baddeleyite-type hafnium(IV) oxide, barium-for-hafnium substitution paired with a tantalum-for-hafnium substitution, spin-polarized, total moment 1 μB at charge state 0 and 0 μB at charge state -1, not the lowest-energy structure but a metastable one at charge state -1
functional: r²SCAN
remark: one charge is never the lowest (negative U); the host also self-traps holes; such energies were too low in their lab check
vertical excitation energy from the VBM to the defect level, initial charge state 0: 2.19 eV

β-Ga2O3 (space group C2/m), Zr on Ga's site next to a vacancy of O, on the Ga site with 6 O neighbours at a mean 2.00 Å and the O site with 3 Ga neighbours at a mean 1.87 Å, net spin 0 μB at charge +1 and 1 μB at charge 0
functional: HSE06
remark: the pair isn't bound at some charges; such energies were too low in their lab check
vertical photoionization energy for electron emission from charge state 0: 1.32 eV